DFT results

| compound | space group | system | theory | result |
|---|---|---|---|---|
| divanadium nitride | P-31m | Ca atom occupying a vanadium lattice site | r²SCAN | Bader charge of Ca 1.12 e; magnetic moment of Ca 0 μB; relaxation volume 9.4 Å³; shortest Ca-N distance 2.15 Å; shortest Ca-V distance 2.78 Å |
| ScAl | Pm-3m | Ca diffusion via vacancies, Sc-site substitutional–vacancy pair, vacancy also on the Sc site | r²SCAN | Bader charge of Ca (in the lowest state) 1.18 e; magnetic moment of Ca (in the lowest state) 0 μB; relaxation volume (in the lowest state) -1.5 Å³; shortest Ca-Al distance (in the lowest state) 3.00 Å; shortest Ca-Sc distance (in the lowest state) 3.31 Å |
| molybdenum monocarbide | P-6m2 | Ca diffusion via vacancies, Mo-site substitutional–vacancy pair, vacancy also on the Mo site | r²SCAN | Bader charge of Ca (at the transition state) 1.26 e; magnetic moment of Ca (at the transition state) 0 μB; relaxation volume (at the transition state) 7.5 Å³; shortest Ca-C distance (at the transition state) 2.27 Å; shortest Ca-Mo distance (at the transition state) 2.84 Å |